{"formula": "hydroxylated monoclinic HfO2 (-111) facet with 2.3 terminal OH and 2.3 μ-OH groups per nm²", "case": "surface O atom (bonded to Hf, and to Hf of the adsorbate; 0.3 Å above the adsorbate-free surface's top heavy atom) beside the adsorbed product of the step O-H* + O-Hf(NMe2)3* → (O)2Hf(NMe2)2* + HNMe2 (earlier: Hf(NMe2)4 binds at O-H and loses NMe2 as HNMe2), 0.76 nm⁻² coverage", "xc": "r2SCAN+rVV10", "remark": "the product may have lower forms", "bond distance R(O–Hf) [Å]": 2.01, "oxygen–hafnium bond distance to the adsorbate [Å]": 1.92}